Calculations on the neutral point defect V_In (site 2 of 7) in monoclinic In7GaAs6Sb2 (Pm, no. 6) (32-atom cell, from the pure elements) with LDA (remark: doubtful) yield a formation enthalpy of 2.3 eV. With GGA-PBEsol, we obtain for the neutral point defect v_Nb in cubic NbVF6 (Fm-3m, no. 225) (32-atom cell, from the pure elements) (remark: not the ground state; doubtful) a formation enthalpy of 2.5 eV.